First-principles data

Formula; Space group; Theory; Density [g/cm³]; Mean distance to the nearest neighbour [Å]; Lattice constant a [Å]; Mean distance from Sr to its 4 nearest neighbours [Å]; Mean distance from Ba to its 4 nearest neighbours [Å]
Na4Ba3SrAs4; P-43m; r2SCAN; 3.626; 3.188; 7.418; 3.140; 3.236